Calculations on the gas-phase dissociative electron attachment e⁻ + Y(OH)(OiPr)2 → Y(OH)(OiPr)⁻ + OiPr with ωB97M-V//ωB97X-D3(BJ) (remark: not checked against measurements) yield a 0 K thermochemical threshold energy of 4.08 eV.
Calculations on the gas-phase ion-pair formation e⁻ + MgCpCl → MgCl⁺ + Cp⁻ + e⁻ with r2SCAN-D4//ωB97X-D3(BJ) (remark: not checked against measurements) yield a 0 K thermochemical threshold energy of 9.54 eV.
With ωB97M-V//ωB97X-D3(BJ), we obtain for the gas-phase dissociative electron attachment e⁻ + Y(NMe2)3 → Y(NMe2)2 + NMe2⁻ (remark: not checked against measurements) a 0 K thermochemical threshold energy of 3.10 eV.
Calculations on the gas-phase dissociative ionization e⁻ + VEt4 → VEt3⁺ (rearranged) + C2H5 + 2 e⁻ with ωB97M-V//ωB97X-D3(BJ) (remark: not checked against measurements) yield a 0 K thermochemical threshold energy of 8.26 eV.